- rhombohedral Mg₃Ge₃V₂O₁₂ (R3, No. 146): r²SCAN+U K0 195 GPa
- orthorhombic Cr₃O₅ (Cmcm, No. 63): r2SCAN K0 202 GPa
- monoclinic Cd₃₁CmPTe₂₃S₈ (Cm, No. 8): r²SCAN+rVV10 K0 45 GPa
- tetragonal CeZr₂C₂N (P4/nmm, No. 129): PBEsol K0 195 GPa
- hexagonal PdSn (P6₃/mmc, No. 194): r2SCAN K0 118 GPa
- PbSnO4 (Pbcn): r2SCAN K0 157 GPa
- rhombohedral NaAlS₂ (R-3m, No. 166): r²SCAN+rVV10 K0 68 GPa
- tetragonal MoFe₆As₄ (I4mm, No. 107): r2SCAN K0 69 GPa
- trigonal RbRu₂O₆ (P-31m, No. 162): r2SCAN K0 57 GPa
- tetragonal NiCu₅Ge₂ (P4/mmm, No. 123): r2SCAN K0 156 GPa
- triclinic Na₁₃Nb₄O₁₇ (P-1, No. 2): r2SCAN K0 73 GPa
- monoclinic Na₂B₅C₂N₃ (C2/c, No. 15): r2SCAN K0 113 GPa